Simulation summary

Q: What does rev-vdW-DF2 give for Rh2CoAl4 [R-3m, #166]?
A: The DOS near EF (about ±0.2 eV) is 0.574 states/eV per atom.